triclinic LiAg3Mg2C4O12 (P1)
functional: GGA-PBE
remark: doubtful: it includes the strain energy of another functional's geometry
alloy formation enthalpy from the R-3 parent compounds Ag2MgC2O6 and Li2MgC2O6: 12.10 meV atom⁻¹